Computed values

According to r2SCAN+U+rVV10, SnV3Br8 (space group R-3m, rhombohedral) has a nearest neighbours (V–Br) of 2.67 Å and a nearest neighbours (Sn–Br) of 2.91 Å. At the r2SCAN meta-GGA level, Y2RhAgAl4 (space group Amm2, orthorhombic) shows an interband ε2 (3 eV) of 12 and an interband ε2 (5 eV) of 9.1. At the HSE06 hybrid DFT level, CaIr(BO3)2 (space group R-3) shows a sizes of the largest moments within atomic spheres (Ir) of 0.54 μB. At the r2SCAN+U shifted to the HSE06 gap level, La2ZnNiO6 (space group R-3, rhombohedral) shows a refractive index at long wavelengths of 2.65, an electronic permittivity of 7.03, a refractive index at 589 nm of 3.02, a birefringence at long wavelengths of 0.040, a birefringence at 589 nm of 0.048 and an onset of direct absorption at 1 per μm of 2.68 eV. According to r2SCAN+rVV10, TlCa3I8 (space group R-3m, rhombohedral) has an interband ε2 (0.5 eV) of 0.00, an interband ε2 (0.75 eV) of 0.00, an interband ε2 (1 eV) of 0.08, an interband ε2 (1.25 eV) of 0.71, an interband ε2 (1.5 eV) of 1.5 and an interband ε2 (2 eV) of 1.4. According to r2SCAN meta-GGA, MgRh4Zn2Sn (space group P4/mmm, tetragonal) has a plasma frequency of 5.59 eV, a rms Fermi velocity of 7.64 ×10⁵ m/s, a resistivity times mean free path of 12.8 ×10⁻¹⁶ Ω m², a lowest plasma frequency of 5.29 eV, a highest plasma frequency of 5.73 eV and a resistivity times mean free path along best axis of 12.1 ×10⁻¹⁶ Ω m². According to r2SCAN meta-GGA, YPt2Al9 (space group I41/amd) has a resistivity times mean free path along worst axis of 25.8 ×10⁻¹⁶ Ω m². According to r2SCAN+rVV10, AuIn2Te (space group Pmn2_1, orthorhombic) has an interband ε2 (3 eV) of 13 and an interband ε2 (5 eV) of 5.3. According to r2SCAN meta-GGA, ThCr2Si2-type TlCo2Se2 has a Curie Weiss temperature of 618 K. According to r2SCAN meta-GGA, BaPd2Ga (space group Pmmn) has a nearest neighbours (Pd–Ga) of 2.58 Å and a nearest neighbours (Ba–Pd) of 3.28 Å. At the r2SCAN+rVV10 level, AgMnTe2 (space group Ibam, orthorhombic) shows an electrons per atom (filled shells, Te 5p) of 4.6 and a band centre from the Fermi level (filled shells, Te 5p) of -2.56 eV. According to r2SCAN+rVV10, Tl3RuBr6 (space group P21/c) has a mean Bader basin volume (Tl) of 30.7 Å³, a mean Bader basin volume (Ru) of 14.8 Å³ and a mean Bader basin volume (Br) of 33.9 Å³. According to r2SCAN meta-GGA, Pd9Sn2Sb (space group P4/mmm, tetragonal) has a colour CIELAB (L*) of 85, a colour CIELAB (a*) of 1, a colour CIELAB (b*) of 2 and a colour CIELAB (C*) of 3. According to r2SCAN meta-GGA, Dy3Ni19B10 (space group C2/m, monoclinic) has an electrons per atom (filled shells, Dy 5d) of 2.3, a band centre from the Fermi level (filled shells, Dy 5d) of -3.55 eV, an electrons per atom (filled shells, Ni 3d) of 8.8, a band centre from the Fermi level (filled shells, Ni 3d) of -2.46 eV, an electrons per atom (filled shells, B 2p) of 2.8 and a band centre from the Fermi level (filled shells, B 2p) of -4.64 eV. At the r2SCAN meta-GGA level, Pt9GaAl2 (space group P4/mmm, tetragonal) shows a states at the Fermi level of 0.69 per eV per atom. According to r2SCAN+rVV10, C12H14N2O3S (space group P-1, triclinic) has a mean electron mass of 4.30 electron masses.